First-principles data

Mg at the Σ5 (210)[001] symmetric tilt grain boundary in fcc Cu, substituting for Cu, 7.0 solute atoms per nm² by DFT (r2SCAN) => closest Mg-Cu approach 2.68 Å, Bader partial charge on the Mg solute 1.58 e, expansion normal to the boundary relative to the clean boundary 0.47 Å